Computed values

| compound | symmetry | functional | heat of formation [eV/atom] |
|---|---|---|---|
| BaCe2NpN5 | Immm | r2SCAN | -1.44 |
| rhombohedral MnTi₄Te₈ | R-3m | r²SCAN+rVV10 | -0.77 |